## Au3In2Ag (space group C2/m, no. 12)
rev-vdW-DF2 results
mean density of states in a window of roughly ±0.2 eV centred on EF: 0.265 states/eV per atom

## Ta5N6 (space group P6_3/mcm, no. 193)
LDA results
remark: doubtful: it includes the strain energy of another functional's geometry
E_f: -1.8 eV per atom